First-principles data

According to HSE06, indium at the zirconium position in baddeleyite (ZrO2) (charge +1, spin 1, about C1 symmetry, nucleus: Zr with 7 O at 2.08 to 2.21 Å, 3.75 Å from the atom with the most spin) (remark: a lower, rearranged state exists) has an e²qQ/h (⁹¹Zr) of -34.8 MHz, an electric field gradient asymmetry parameter of 0.56, a ∫(ρ↑ − ρ↓) dV over the atom's Voronoi cell of -0.020 electrons, a s-orbital spin population in the atom's PAW sphere of -0.003 electrons, a p contribution to the site's PAW-sphere spin magnetisation of -0.001 electrons and a d-projected spin magnetization within the atom's PAW sphere of -0.015 electrons.